monoclinic Cu2SiS3 | MACE-MPA-0 (machine-learned potential) | frequency of the lowest Γ-point optical mode (negative values denote imaginary frequencies) 59.44 1/cm